- Ba2AgZn4Ge3 (P-4m2), neutral Ag vacancy, 40-atom cell: r2SCAN near-Fermi-level density of states (DOS, window half-width ≈ 0.4 eV) 0.279 states/eV per atom
- BaPdSn (P2<sub>1</sub>3): HSE06 near-Fermi-level density of states (DOS, window half-width ≈ 0.4 eV) 0.280 states/eV per atom
- GaAl2N2As (P1), Cd substituting for Ga (site 1 of 2), 1 in 8: optB86b-vdW near-Fermi-level density of states (DOS, window half-width ≈ 0.4 eV) 0.064 states/eV per atom
- tetragonal iron disilicide, substitutional manganese impurity at the silicon site (Mn<sub>Si</sub>), on 1 of 16 sublattice sites: PBEsol near-Fermi-level density of states (DOS, window half-width ≈ 0.4 eV) 0.403 states/eV per atom, spin polarization around the Fermi energy 6.27 %, M<sub>tot</sub> per cell 3.908 μB, largest atomic spin magnetic moment 2.927 μB
- YbPdTl (P31m), substitutional zirconium impurity at the ytterbium site (Zr<sub>Yb</sub>), on 1 of 9 sublattice sites: SOGGA (remark: doubtful) near-Fermi-level density of states (DOS, window half-width ≈ 0.4 eV) 0.486 states/eV per atom
- TaAu<sub>2</sub> (Cmmm): r2SCAN+SOC near-Fermi-level density of states (DOS, window half-width ≈ 0.4 eV) 0.338 states/eV per atom
- TaW3S2Se6 (Pmm2), Cl substituting for Se (site 1 of 3), 1 in 12: r2SCAN near-Fermi-level density of states (DOS, window half-width ≈ 0.4 eV) 0.258 states/eV per atom
- LaY<sub>2</sub>Ni<sub>4</sub>Zn<sub>2</sub> (C2/m), substitutional gadolinium impurity at the lanthanum site (Gd<sub>La</sub>), on 1 of 4 sublattice sites: r2SCAN near-Fermi-level density of states (DOS, window half-width ≈ 0.4 eV) 0.652 states/eV per atom, spin polarization around the Fermi energy 1.89 %, M<sub>tot</sub> per cell 7.378 μB, largest atomic spin magnetic moment 7.108 μB
- Ba<sub>2</sub>GaAl (R3m), substitutional cadmium impurity at the gallium site (Cd<sub>Ga</sub>), on 1 of 7 sublattice sites: PBEsol near-Fermi-level density of states (DOS, window half-width ≈ 0.4 eV) 0.982 states/eV per atom
- TiNbW4N6 (Pmm2), neutral W vacancy (site 1 of 2), 48-atom cell: vdW-DF3-opt1 near-Fermi-level density of states (DOS, window half-width ≈ 0.4 eV) 0.313 states/eV per atom
- Zr<sub>2</sub>PtNi<sub>2</sub> (P4/mbm), substitutional palladium impurity at the platinum site (Pd<sub>Pt</sub>), on 1 of 6 sublattice sites: r2SCAN+rVV10+SOC near-Fermi-level density of states (DOS, window half-width ≈ 0.4 eV) 0.639 states/eV per atom
- Ti<sub>6</sub>Sn<sub>2</sub>O (Fm-3m), neutral native titanium interstitial (Ti<sub>i</sub>), cell size N<sub>atoms</sub> = 36: r2SCAN near-Fermi-level density of states (DOS, window half-width ≈ 0.4 eV) 0.953 states/eV per atom